First-principles data

Formula, Method, d(Hf–Cl) at the transition state for the bond being cleaved [angstrom], Magnitude of the TS imaginary frequency with the slab atoms held fixed [cm⁻¹], net charge on the adsorbate at the saddle point (Bader partitioning) [e], ZPE difference between transition state and initial state [eV]
*HfCl2 → *HfCl + *Cl on the Hf/N-terminated HfN(100) facet, rev-vdW-DF2, 3.89, 43, -0.71, -0.02